Calculated properties

rev-vdW-DF2 run on Cs3Li2MgPSSe (Pmn21, orthorhombic) finished: energy of formation = -1.06 eV per atom
DFT-HSE06 run on AsO5Ta (Pnma, orthorhombic) finished: computed band gap = 5.46 eV
DFT-r2SCAN run on Aurivillius-phase Bi2O9W2 (Pbcn, orthorhombic) finished: depth of the self-trapped hole's level = 1.06 eV, hole self-trapping energy = 0.37 eV
the study of adsorption in HSE06+D4 (starting from r2SCAN's structures) run on magnesium titanium nitride (Mg4Ti3N4) (P-3m1, trigonal), (0001) surface finished: adsorption energy of Cl by HSE06+D4 = -2.38 eV, adsorption energy of OH by HSE06+D4 = -2.24 eV, adsorption energy of Cl less that of OH by HSE06+D4 = -0.14 eV
DFT-r2SCAN run on lutetium tantalum niobium oxide (Lu3Ta12NbO36) (Pm, monoclinic) (remark: the magnetic order is undecided) finished: net moment = 0.04 μB per atom
r2SCAN+rVV10 run on vanadium sulfide (VS2) (R3, rhombohedral) finished: density = 3.48 g/cm³, energy above competing phases = 36 meV/atom, cohesive energy = 4.72 eV/atom, states at Fermi level = 0.25 per eV per atom
r2SCANh run on lanthanum silver indium oxide (La16AgIn15O48) (P-1, triclinic) finished: computed band gap = 1.47 eV
r2SCAN+rVV10 run on BeRb2Se2SiTe2 (C2/c, monoclinic) finished: volume = 32.2 Å³ per atom
DFT-r2SCAN run on magnesium cadmium indium telluride (Mg13Cd4In2Te18) (Pmm2, orthorhombic), (121) surface (remark: perhaps lowered by a distortion) finished: surface energy = 0.35 J/m²
DFT-r2SCAN run on NaMgF3 (Pm-3m) finished: bulk modulus = 79 GPa [observed: NaMgF3 (orthorhombic perovskite, Pnma): bulk modulus 75.7 GPa (single crystal, 298 K, adiabatic)]
r2SCAN+U+rVV10 run on (VO)2(SO4)2·H2O (P-1, triclinic) (remark: the magnetic order is undecided) finished: largest atomic moment = 0.73 μB, magnetisation = 0.11 T, lead of parallel spins over the best other order = 0.0 meV per magnetic atom
DFT-HSE06 run on BLa3O9W (P63, hexagonal) finished: computed least direct gap = 4.88 eV
r2SCAN+U+rVV10 run on Mo2Ni5O14Te (R3, rhombohedral) finished: shear modulus = 45 GPa, Young's modulus = 113 GPa
DFT-r2SCAN run on hexagonal Co2Ge (P63/mmc), (10-12) surface (remark: perhaps lowered by a distortion) finished: surface energy = 1.40 J/m²
HSE06 with spin-orbit coupling run on Lu2Cu3AlS6 (P31m) finished: computed band gap = 2.22 eV
DFT-r2SCAN run on Sc2ZrMoN4 (P-1), (121) surface finished: work function = 2.40 eV
DFT-r2SCAN run on Al4P2Se4Zn (C222, orthorhombic), (010) surface finished: ionization potential = 5.36 eV
r2SCAN+rVV10 run on O3PRb (Cmcm, orthorhombic) finished: density = 3.04 g/cm³, energy above competing phases = 80 meV/atom, cohesive energy = 4.97 eV/atom
r2SCANh run on SrMg7Zn16N16 (P-3m1) finished: net moment = 0.00 μB per atom
r2SCAN+rVV10 run on AsGaO3 (C2/c, monoclinic) finished: bulk modulus = 65 GPa
DFT-r2SCAN run on Cu-Au-Zn compound Cu3AuZn2 (C2/m, monoclinic) finished: density = 10.84 g/cm³, energy above competing phases = 23 meV/atom, cohesive energy = 3.11 eV/atom, states at Fermi level = 0.27 per eV per atom
the study of a defect (r2SCAN, against HSE06's band edges) run on BCNa (P-6m2, hexagonal), interstitial hydrogen (H_i) finished: defect's formation energy in mid-gap, under the growth that favours it = 2.10 eV
DFT-r2SCAN run on Ti-Ni-Hg compound TiNi2Hg (Pmma, orthorhombic), (001) surface, NSP calculation finished: work function = 4.57 eV
DFT-r2SCAN run on yttrium hafnium nitride (YHfN) (R-3m, rhombohedral) finished: net moment = 0.00 μB per atom
DFT-r2SCAN run on magnesium zinc titanium oxide (MgZn5Ti12O30) (P1, triclinic) finished: shear modulus = 68 GPa, Young's modulus = 180 GPa
the study of doping limits (r2SCAN+rVV10, against HSE06's band edges) run on ZnIn10Al8SiP20 (P1) finished: n-type doping limit below the conduction-band bottom = 0.84 eV, p-type doping limit above the valence-band top = 0.89 eV, lower doping limit = 0.84 eV
DFT-r2SCAN run on ytterbium hafnium tantalum carbide (Yb2HfTa2C5) (R-3m, rhombohedral) finished: energy of formation = -0.55 eV per atom
DFT-r2SCAN run on iridium gallium germanide (Ir4GaGe3) (Pm, monoclinic), (011) surface (remark: on the GaGe side of (011), O next to Ga, H to Ir) finished: barrier to splitting adsorbed H2O in r2SCAN = 0.57 eV, transition-state energy for splitting H2O in r2SCAN = -0.04 eV, energy of H2O's fragments side by side in r2SCAN = -0.64 eV
r2SCAN+rVV10 run on F3K3NbO3Tl (R3c, rhombohedral) finished: shear modulus = 15 GPa, Young's modulus = 40 GPa
DFT-r2SCAN run on Ca2ErTaO6 (Pc) finished: electronic permittivity = 3.95, lowest optical vibration at Γ = 65 cm⁻¹, highest vibration at Γ, with the longitudinal shift = 757 cm⁻¹
DFT-r2SCAN run on Ge3Te5 (P-3m1, trigonal), (10-11) surface finished: work function = 4.73 eV
DFT-r2SCAN run on BiCaO6SrTa (P21, monoclinic) finished: computed band gap = 4.00 eV